Simulation summary

[CCSD(T)//PBE0-D3(BJ)] gas-phase reaction Fe(iPrCp)2 → Fe(iPrCp) + iPrCp (remark: not checked against measurements; a ground state's spin is unsure): bond dissociation enthalpy (BDE) at 298 K = 498.1 kJ mol⁻¹
[PBE0-D3(BJ)] gas-phase reaction HfCl3(NHiPr) → HfCl3 + NHiPr (remark: not checked against measurements): bond dissociation enthalpy (BDE) at 298 K = 418.4 kJ mol⁻¹, entropy of reaction at 298 K and 1 bar = 186 J/(mol K)
[PBE0-D3(BJ)] gas-phase reaction TaF3(OH)2 → TaF3(OH) + OH (remark: not checked against measurements): bond dissociation enthalpy (BDE) at 298 K = 466.6 kJ mol⁻¹, entropy of reaction at 298 K and 1 bar = 163 J/(mol K)
[ωB97M(2)//PBE0-D3(BJ)] gas-phase reaction TiCp2I2 → TiCp2I + I: bond dissociation enthalpy (BDE) at 298 K = 202.8 kJ mol⁻¹
[ωB97M-V//PBE0-D3(BJ)] gas-phase reaction CuCl(OH2) → CuCl + H2O (remark: this method missed its lab check): bond dissociation enthalpy (BDE) at 298 K = 111.1 kJ mol⁻¹, G(products) − G(reactants) at 298 K and 1 bar = 74 kJ mol⁻¹, G(products) − G(reactants) at 500 K and 1 bar = 49 kJ mol⁻¹, G(products) − G(reactants) at 700 K and 1 bar = 24 kJ mol⁻¹
[CCSD(T)//PBE0-D3(BJ)] gas-phase reaction GaCl3(NH2Me) → GaCl3 + MeNH2: bond dissociation enthalpy (BDE) at 298 K = 149.2 kJ mol⁻¹
[PBE0-D3(BJ)] the gas-phase reaction RhCp(CO)(SMe2) → RhCp(CO) + Me2S (remark: not checked against measurements; a ground state's spin is unsure): bond dissociation enthalpy (BDE) at 298 K = 176.0 kJ mol⁻¹, entropy of reaction at 298 K and 1 bar = 179 J/(mol K)
[CCSD(T)//PBE0-D3(BJ)] gas-phase reaction PH2(SiMe3) → PH2 + SiMe3: bond dissociation enthalpy (BDE) at 298 K = 312.0 kJ mol⁻¹